Within MVS, Mg<sub>5</sub>VO<sub>6</sub> [C2/m] is found to have an electron effective mass m* of 0.37 m0. Within MVS, CdPO2F [P21/m] is found to have an electron effective mass m* of 1.15 m0.